DFT (PBEsol) predicts that tetragonal Ga4Rh3La2Mg (P-4m2, #115) has an average volume per atom of 19.1 Å³ per atom.

PET-OMat-S+D3(BJ) (machine-learned potential) gives a neutral interstitial Li atom (Li_i) in tetragonal Ga5AuTe8 (P-42m, #111) (pure-element reservoirs, 28-atom supercell) an E_f of -1.10 eV.

r2SCAN meta-GGA predicts that a neutral C interstitial in Mg2BiO4 (I41/amd) (28-atom cell) has a maximum change in position of a host atom of 1.726 angstrom.

HSE06 hybrid DFT predicts that a neutral vacancy on the Ga sublattice (VGa) (site 2 of 2) in rhombohedral Al2Ga2BAs5 (R3m, #160) (supercell of 40 atoms) has a calculated energy separation between the highest filled and lowest empty states of 0.000 eV.

OFR2 gives a neutral As antisite on the Ga site (AsGa) (site 2 of 2) in orthorhombic Ga2NAs (Pmc21, #26) (pure-element reservoirs, 32-atom supercell) (remark: doubtful: it includes the strain energy of another functional's geometry) an E_f of 1.72 eV.

HSE06 hybrid DFT gives the (101) surface of tetragonal AlPd3 (I4/mcm, #140) (film 4.4 angstroms in thickness) (remark: doubtful: it includes the strain energy of another functional's geometry) an E_surf of 1.43 J m-2.

r2SCAN meta-GGA gives orthorhombic Al2Au2YSr (Pmn21, #31) a ρ of 7.816 g/cm3, an average distance from each atom to its closest neighbor of 2.801 angstrom, a lattice parameter a of 4.548 angstrom, a cell parameter along the b axis of 7.491 angstrom, a unit cell dimension c of 7.788 angstrom and an average distance d_avg from Sr to the 16 nearest atoms of 3.423 angstrom.

HSE06 hybrid DFT predicts that the (010) surface of monoclinic TaLi2O3 (C2/m, #12) (film 8.8 angstroms in thickness) has a calculated Eg (direct) of 2.696 eV.

DFT (PBEsol) predicts that orthorhombic MoHfGe (Pnma, #62) has an average volume per atom of 16.8 Å³ per atom.

BLYP gives substitutional Zn on the Ni site (ZnNi) in orthorhombic Al5Ni2La (Immm, #71) (1 of 8 replaced) (remark: doubtful: it includes the strain energy of another functional's geometry) a substitution energy E_sub of 1.53 eV.

r2SCAN meta-GGA predicts that a neutral vacancy on the Ge sublattice (VGe) (site 2 of 7) in tetragonal Ge13C (I-4m2, #119) (supercell of 28 atoms) has an average nearest-neighbor outward relaxation at the defect site of -0.178 angstrom and a maximum change in position of a host atom of 0.265 angstrom.

DFT (PBEsol) predicts that the (11-20) surface of trigonal In2ScN3 (P3m1, #156) (film 7.0 angstroms in thickness) has an ionization energy of 4.67 eV.